Calculated properties

According to AM05, Se substituting for As (site 2 of 3) in In6As5Sb [P-1] (1 in 10) (remark: doubtful: it includes the strain energy of another functional's geometry) has a substitutional energy of -0.91 eV.

At the r²SCAN level, a neutral O vacancy (5-fold site) in CaH2O2 [P21/c] (40-atom cell) shows a calculated largest energy gap near the Fermi level of 4.750 eV and a calculated ε(lowest unoccupied) − ε(highest occupied) of 4.750 eV.

At the GGA-PBEsol level, Zn at the Au position in Pd₂AuIn [P4/mmm] (1 out of 8) shows a N(E) within ~0.4 eV of EF of 0.220 states/eV per atom.

According to r²SCAN, Zr at the W position in ordered W₀.₅Mo₀.₅GeSi [Amm2] (1 out of 6) has a substitutional energy of -0.20 eV.

At the GAM level, Ti at the Hf position in HfNi₂ZnAl₄ [I4/mmm] (1 out of 4) (remark: doubtful: it includes the strain energy of another functional's geometry) shows a substitutional energy of -0.01 eV.

According to r2SCAN+rVV10, a neutral Ta vacancy in Ta2CrS6 [C2/m] (36-atom cell) (remark: doubtful: the average over energy may be far from the value at the Fermi level itself, and can even change the other way) has a N(E) within ~0.4 eV of EF of 0.107 states/eV per atom and a spin polarization near EF of 45.57 %.

According to AM05, ilmenite-type NaMnCl₃ has a maximum local spin moment of 4.503 μ_B.

According to HSE, Ir at the Pt position in pyrite-type PtN₂ (1 out of 8) has a substitutional energy of 0.46 eV.

According to GAM, a neutral vacant I site in a sheet of UNI (24 atoms/cell) has a N(E) within ~0.4 eV of EF of 1.432 states/eV per atom, a spin polarization near EF of 99.98 %, a total magnetization of the cell of 17 μ_B and a maximum local spin moment of 2.171 μ_B.

At the vdW-DF3-opt2 level, a 2D form of hexagonal W₂N₃ (layer count 3) shows a N(E) within ~0.2 eV of EF of 0.404 states/eV per atom.

At the HSE level, Hf substituting for Ag in φ-AgIn2 [I4/mcm] (1 in 8) shows a N(E) within ~0.4 eV of EF of 0.377 states/eV per atom.

According to PBEsol+DMFT, TiF₃ [Pm3̄m] has a largest lasting magnetic moment of any d shell in the paramagnetic regime of 0.972 μ_B and a largest unscreened (instantaneous) d-shell local moment of 1.209 μ_B.

At the DFT-LDA level, a neutral Zn-on-Mg antisite (site 1 of 3) in Mg5ZnO6 [P4/mmm] (48-atom cell, from the pure elements) (remark: doubtful: it includes the strain energy of another functional's geometry) shows an E_f of 2.96 eV.

According to HSE06+D3(BJ), a 2D form of Mn₂CoO₆ [C2/m] (thickness 1 layer) (remark: not the ground state) has a maximum local spin moment of 2.805 μ_B.

According to MS-PBEl, the (0001) VAu₃ surface [P6₃/mmc] (film thickness 9.2 Å) (remark: not the ground state) has a N(E) within ~0.2 eV of EF of 0.737 states/eV per atom, a spin polarization near EF of 49.89 % and a maximum local spin moment of 2.529 μ_B.

According to r²SCAN, the (001) NiB surface [Cmcm] (film thickness 7.4 Å) has an average nearest-neighbor distance ⟨dNN⟩ of 1.924 Å, a film thickness (nucleus to nucleus) of 5.817 Å and a minimum nearest-neighbour distance of 1.779 Å.

At the r²SCAN level, a neutral vacant Ni site in TiFeNiAl [F4̄3m] (32 atoms/cell) shows a mean outward displacement of first-shell atoms from the defect site of -0.093 Å and a max. displacement of host atoms of 0.173 Å.

According to r²SCAN, Ta4GaP [P4/mcc] has an a of 6.141 Å and a c-axis lattice parameter of 5.126 Å.

According to DFT-LDA, the (112̄0) Li₂PbF₆ surface [P3̄1m] (film thickness 5.0 Å) (remark: doubtful: it includes the strain energy of another functional's geometry) has a specific surface energy of 0.65 J m⁻².

According to r²SCAN, Ge at the Al position in AlVO₄ [F4̄3m] (x_Ge = 25%) has a total magnetization of the cell of 1 μ_B and a maximum local spin moment of 0.215 μ_B.

According to HSE03, RhPSe [P2₁3] has a median energy of optical excitations of 3.761 eV.

According to HSE, the (101) surface of Sc3PdAg2 [P4/mmm] (9.5 Å film) has a N(E) within ~0.2 eV of EF of 0.605 states/eV per atom.

At the HISS+SOC level, marrite (AgPbAsS₃) shows a calculated Eg^dir of 2.094 eV.

At the HSE level, Au at the Be position in BeCdSe₂ [Pmn2₁] (1 out of 8) (remark: doubtful: it includes the strain energy of another functional's geometry) shows a substitutional energy of 2.83 eV.

At the HSE level, a neutral vacant Hf site in HfTa₃C₄ [I4/mmm] (32 atoms/cell) shows a N(E) within ~0.4 eV of EF of 0.197 states/eV per atom.

At the PBEsol+DMFT level, Au at the Co position in MnCoPtZn [F4̄3m] (1 out of 8) shows a largest lasting magnetic moment of any d shell in the paramagnetic regime of 3.697 μ_B and a largest unscreened (instantaneous) d-shell local moment of 3.825 μ_B.

According to GGA-PBEsol, MnFeB₂ [Pmc2₁] has a N(E) within ~0.4 eV of EF of 0.596 states/eV per atom, a spin polarization near EF of -41.84 %, a maximum local spin moment of 1.730 μ_B and a mixing energy relative to MnB and FeB in the Pnma structure of -6.397 meV per atom.

At the r²SCAN level, the (110) surface of BaCuAs [I41md] (7.8 Å film) shows a specific surface energy of 0.62 J m⁻².

At the GGA-PBEsol level, the (001) Zr₂CuSi₄ surface [Cmcm] (film thickness 3.7 Å) shows a N(E) within ~0.2 eV of EF of 0.562 states/eV per atom.

At the r2SCAN+SOC level, a neutral vacant Mg site (site 2 of 3) in Mg₅Pd [P4/mmm] (Pd-rich limit, 24-atom supercell) (remark: doubtful: it includes the strain energy of another functional's geometry) shows an E_f of 1.40 eV.

According to r²SCAN, a neutral Ta-on-Cu antisite defect in TiTaCu₂Ge₄ [P4mm] (32 atoms/cell) has a N(E) within ~0.4 eV of EF of 0.298 states/eV per atom.

At the HSE level, Sn substituting for Pt in a sheet of PtTe2 (1 in 12) shows a calculated largest energy gap near the Fermi level of 1.087 eV and a calculated ε(lowest unoccupied) − ε(highest occupied) of 1.087 eV.